DFT results

Ba2O6TeZn (space group Fm-3m) by HSE06 hybrid DFT => calculated minimum direct band gap 2.76 eV, density ρ 6.94 g/cm^3, energy above the convex hull of competing phases -25 meV atom⁻¹